DFT results

When Sc₁₀Ag₈SnSi [No. 139] is calculated with vdW-DF3-opt2 (remark: doubtful: it includes the strain energy of another functional's geometry), the alloy formation enthalpy from the P4/mmm parent compounds Sc₅Ag₄Si and Sc₅Ag₄Sn is 10.96 meV per atom.